| compound | symmetry | case | functional | remark | result |
|---|---|---|---|---|---|
| A-La2O3 | - | defect pair of a native O interstitial and a substitutional Hf impurity at the La site, charge -1, C3 but nearly C3v symmetry, local vibrational mode: the 4th highest of 4, mainly a stretch of Hf-O | DFT (r2SCAN) | the structure may be metastable in r2SCAN; may lie within the host's longitudinal optical band | share of the mode's kinetic energy (on an O 3.02 Å from the defect's O) 0.07 |
| wurtzite GaN | P6_3mc, no. 186 | defect pair of the F interstitial and a substitutional Zn impurity at the Ga site, charge -1, Cs symmetry, local vibrational mode: the highest of 6, mostly of atoms other than the defect's F | DFT (r2SCAN) | may lie within the host's longitudinal optical band | share of the mode's kinetic energy (on an N 2.40 Å from the defect's F, the higher in share of 2 such) 0.41; share of the mode's kinetic energy (on an N 2.40 Å from the defect's F, the lower in share of 2 such) 0.40; share of the mode's kinetic energy (on the defect's F) 0.04; share of the mode's kinetic energy (on an N 2.20 Å from the defect's F) 0.04 |
| zinc-blende InP | - | defect pair of a substitutional Si impurity at the In site and a substitutional Mg impurity at the In site, charge 0, Cs symmetry, local vibrational mode: the 8th highest of 12 found about its light atoms, in a phonon gap | DFT (r2SCAN) | further local modes may be missing | share of the mode's kinetic energy (on a P 2.32 Å from the defect's Si, the lower in share of 2 such) 0.04 |
| wurtzite AlN | - | defect pair of a native N interstitial and a substitutional Si impurity at the Al site, charge 0, Cs symmetry, local vibrational mode: the highest of 2, an asymmetric N-N-Si stretch | DFT (r2SCAN) | - | share of the mode's kinetic energy (on the defect's N) 0.66; share of the mode's kinetic energy (on an N 1.48 Å from the defect's N) 0.22; share of the mode's kinetic energy (on the defect's Si) 0.10; angle of the motion from the c axis (for the defect's N) 69 degrees |